Task: estimate the r2SCAN result for YRhGa4 (Pmma).
Answer: average Y Bader charge 1.62 e, average Rh Bader charge -1.16 e and average Ga Bader charge -0.11 e

Task: estimate the r2SCAN result for monoclinic La$_{2}$Ni$_{2}$Cu$_{3}$ (C2/m, monoclinic).
Answer: copper 3d occupation number per atom 9.7 and barycentre of the filled part of the Cu 3d band referenced to the Fermi energy -3.09 eV

Q: What does r2SCAN give for tetragonal SrMg$_{4}$Pt$_{2}$ (P4$_{2}$/mnm, tetragonal)?
A: The absorption cross section per unit volume of a small sphere in water from 400 to 700 nm is 25 μm²/μm³ and the absorption cross section per unit volume of a small sphere in water from 700 to 1350 nm is 4.1 μm²/μm³.

Task: estimate the r²SCAN+U result for orthorhombic ZnMnSiO$_{4}$ (Cmcm, orthorhombic).
Answer: electron DOS mass m$_{de}$ 0.38 m₀, effective density of states in the conduction band at 300 K 5.8e+18 per cm³, energy difference from the first conduction band to the next with the same spin 2.60 eV, effective mass of a hole (m*$_{h}$) 2.0 m₀, density-of-states mass m$_{d}$* for holes 3.7 m₀ and valence band effective density of states N$_{v}$ at 300 K 1.8e+20 per cm³

Task: estimate the r²SCAN+U+rVV10 shifted to the HSE06 gap result for orthorhombic CrF$_{5}$ (Pnma, orthorhombic).
Answer: refractive index n along [100] at λ = 589 nm 1.72, refractive index n along [010] at λ = 589 nm 1.89 and index of refraction for c-polarized light (589 nm) 1.71

Q: What does r2SCAN give for cubic HfRh (Pm$\bar{3}$m, cubic)?
A: The Hf 5d PDOS at E$_{F}$ (states/eV/Hf atom) is 0.76 and the Rh 4d PDOS at E$_{F}$ (states/eV/Rh atom) is 0.69.

Q: What does r2SCAN give for CrRh3Ir6 (P21/m)?
A: The magnetic moment per atom is 0.00 μB per atom.

Task: estimate the r2SCAN result for tetragonal Sr$_{2}$Ir$_{4}$SbAs$_{3}$ (P$\bar{4}$m2, tetragonal).
Answer: unscreened free-carrier plasma energy ħω_p 3.68 eV, lowest principal unscreened plasma frequency 2.35 eV, lowest plasmon frequency 17.00 eV, quasi-static Q$_{LSPR}$ (−ε$_{1}$/ε$_{2}$) at 633 nm 0.26, opaque-surface solar absorptance α$_{sol}$ 46 % and T$_{vis}$ of a 10 nm film 36 %

Q: What does r²SCAN+U shifted to the HSE06 gap give for NiTi2O2(PO4)2 (P21/c)?
A: The long-wavelength refractive index is 1.91, the optical permittivity ε$_{opt}$ is 3.64, the optical constant n at 589 nm is 1.95, the long-wavelength birefringence is 0.183, the Δn(589 nm) is 0.207 and the Abbe number (ν$_{d}$) is 28.

Q: What does r2SCAN give for tetragonal ScNi$_{2}$Al$_{2}$ (P4/nmm, tetragonal)?
A: The real dielectric function ε$_{1}$(633 nm) is -2.4 and the absorptive part ε$_{2}$ of the complex permittivity for 633 nm light is 13.

Task: estimate the r2SCAN result for UFe2Ni (P4/mmm).
Answer: imaginary part of the interband dielectric function at 3 eV 21 and imaginary part of the interband dielectric function at 5 eV 15

Q: What does r²SCAN+rVV10 give for C20H24F6N6O2Si (P-1)?
A: The electric field gradient (EFG) V$_{zz}$ at silicon nuclei is -1.69 ×10²¹ V/m², the η of the EFG at Si is 0.19, the electric field gradient (EFG) V$_{zz}$ at oxygen nuclei is -15.1 ×10²¹ V/m², the η of the EFG at O is 0.79, the O quadrupolar coupling constant C$_{Q}$ (absolute value) is 9.34 MHz and the max. NQR freq. (O) is 2.56 MHz.